DFT results

Task: estimate the r²SCAN result for La₃B₂N₄(1 0 0) [Immm].
Answer: electron work function 3.01 eV

Task: estimate the r²SCAN result for Fe₅Ni₂(1 0 7) [I4/mmm].
Answer: electron work function 4.84 eV

Task: estimate the GGA-PBEsol result for BaZn₂Sb₂(1 0 2) [Pnma].
Answer: electron work function 2.93 eV

Task: estimate the r2SCAN+rVV10 result for BaBi₃(2 1 0) [Pm-3m].
Answer: electron work function 3.50 eV

Task: estimate the r²SCAN result for the (010) surface of Y6CdTl5 [Cmmm].
Answer: electron work function 3.66 eV

Q: What does r²SCAN give for Ti₃Nb₂Mo(2 1 1) [P2₁/m]?
A: The electron work function is 4.49 eV.

Task: estimate the r²SCAN result for Sc₃AgGa₂(11-20) [P-3m1].
Answer: electron work function 3.96 eV

Task: estimate the r²SCAN result for Zr₃N(11-20) [P6₃22].
Answer: electron work function 3.34 eV

Q: What does r²SCAN give for the (21-30) surface of Pd2InGa [P63/mmc]?
A: The electron work function is 4.37 eV.

Task: estimate the r²SCAN result for Fe₈Co₂Ga(0 0 1) [C2/m].
Answer: electron work function 4.01 eV

Task: estimate the r²SCAN result for Hg₄In₃(1 1 0) [P-1].
Answer: electron work function 3.98 eV

Q: What does r²SCAN give for Sc₃PdGa₃(1 1 3) [C2/m]?
A: The electron work function is 4.10 eV.

Q: What does r²SCAN give for Sc₄CO(1 0 1) [Imma]?
A: The electron work function is 4.04 eV.

Q: What does r²SCAN give for BaCuTe₂(0 0 1) [P4/nmm]?
A: The electron work function is 4.85 eV.

Q: What does r2SCAN+rVV10 give for Zr₂CuGe₄(1 7 1) [Cmcm]?
A: The electron work function is 4.46 eV.

Task: estimate the r²SCAN result for HoS(1 0 0) [Fm-3m].
Answer: electron work function 2.28 eV